| Compound | System | Method | Remark | C_Q (e²qQ/h) of ¹⁷O [MHz] |
|---|---|---|---|---|
| amorphous InGaZnO4 of low density (4.75 g/cm³) | O atom (bonded to 1 In and 2 Ga; 2.02 Å from the defect) at an O vacancy (charge +2; the missing O was bonded to 1 In and 2 Ga; nearest metals In at 2.0 Å, Ga at 2.7 Å, Ga at 3.0 Å, Ga at 3.2 Å and Ga at 3.7 Å) | LAK on r²SCAN geometries | such values missed their lab check; a learned potential made the glass; includes a lasting rearrangement of the glass | 5.33 |